TM run on Ir3Ni5Si8 in #8, neutral vacancy on the Ir sublattice (V_Ir) (6-fold site), supercell size: 32 atoms, reference: pure elements (remark: doubtful: it includes the strain energy of another functional's geometry) finished: defect formation energy = 2.7 eV
r²SCAN run on Ti2WPd3Ge3 in #38, neutral vacancy on the Pd sublattice (V_Pd) (site 1 of 2), supercell size: 36 atoms, reference: pure elements finished: defect formation energy = 1.3 eV
r²SCAN run on Cd3Hg3SeTe5 in #1, neutral vacancy on the Cd sublattice (V_Cd) (site 3 of 3), supercell size: 24 atoms, reference: pure elements finished: defect formation energy = 2.6 eV
r2SCAN+D3(BJ) run on Ga7P4As3 in #8, neutral As-on-Ga antisite defect (As_Ga) (site 7 of 7), supercell size: 42 atoms, reference: pure elements (remark: doubtful: it includes the strain energy of another functional's geometry) finished: defect formation energy = 2.7 eV
MACE-MPA-0+D3(BJ) (machine-learned potential) run on BaSrGa4O8 in #44, neutral Cu at an interstitial site (Cu_i), supercell size: 28 atoms, reference: pure elements finished: defect formation energy = 1.5 eV
r²SCAN run on orthorhombic gallium(III) selenide, neutral vacancy on the Ga sublattice (V_Ga), in the selenium-rich limit, using a cell of 45 atoms finished: defect formation energy = 1.9 eV
PET-OMAD-S (machine-learned potential) run on MgLa2Pd2 in #127, neutral vacancy on the La sublattice (V_La), supercell size: 30 atoms, reference: pure elements finished: defect formation energy = 2.8 eV
HSE06 run on Zr6MnSi2 in #157, neutral Mn self-interstitial (Mn_i), supercell size: 27 atoms, reference: pure elements (remark: doubtful: it includes the strain energy of another functional's geometry) finished: defect formation energy = 2.1 eV
r²SCAN run on Ru3Rh2CoAl6 in Immm, neutral Rh vacancy, 24-atom cell, from the pure elements finished: defect formation energy = 3.1 eV
PET-OMat-S (machine-learned potential) run on HfNiP in Pnma, neutral Ni-on-P antisite, 24-atom cell, from the pure elements finished: defect formation energy = 1.8 eV
r2SCAN+D3(BJ) run on CsIrS2 in #194, neutral vacancy on the Cs sublattice (V_Cs), supercell size: 32 atoms, reference: pure elements finished: defect formation energy = 1.8 eV
r2SCAN+SOC run on Ti2WMoS8 in #25, neutral Mo-on-Ti antisite defect (Mo_Ti) (site 1 of 2), supercell size: 24 atoms, reference: pure elements (remark: doubtful: it includes the strain energy of another functional's geometry) finished: defect formation energy = 0.8 eV